Calculated properties

Crystal; Case; Method; Remark; Core-level O 1s binding-energy shift (relative to its element's mean in the defect-free film) [eV]
InGaZnO4 (amorphous, quench rate = 270 K/ps); "O atom (neighbours Ga at 1.85 Å (which has 4 O), In at 2.11 Å (5 O), In at 2.13 Å (5 O); 2.42 Å from the defect) at an O vacancy (charge +2; the missing O was bonded to 1 In, 1 Ga and 2 Zn; nearest metals Ga at 2.2 Å, In at 2.4 Å, Zn at 2.7 Å, Zn at 2.9 Å and Ga at 3.3 Å)"; LAK ΔSCF on r²SCAN geometries; "not checked against measurements; a learned potential made the glass; without the cell's charged background, about 0.2 eV higher per unit of positive charge"; 0.73